Calculated properties

Calculations on a (11-20)-oriented surface of GaIn4Te3Se2 (space group R-3m) (thickness t = 6.3 Å) with HSE06 yield a theoretical bandgap of 0.0 eV.